First-principles data

At the r2SCAN level, H added to a regular As-As bond near the interface of Al2O3 on the As-terminated (001) face of In0.5Ga0.5As (1.2 Å into the In0.5Ga0.5As from interface 2, the lower As-terminated (001) face of In0.5Ga0.5As against Al2O3) (remark: one site in one model; a lower state of another sort isn't counted; the passivant doesn't stay bonded at the defect; not checked against measurements) shows a H passivation (binding) energy vs. interstitial H at 9.1 Å depth in In0.5Ga0.5As, E_F − E_VBM = 0 in In0.5Ga0.5As, positive if bound of 1.29 eV, a hydrogen binding energy (> 0 if bound) relative to the interstitial 9.1 Å within In0.5Ga0.5As, E_F at mid-gap of In0.5Ga0.5As of 1.29 eV and a binding energy (positive if bound) relative to interstitial H 9.1 Å into the In0.5Ga0.5As, Fermi level at the CBM of In0.5Ga0.5As of 1.29 eV.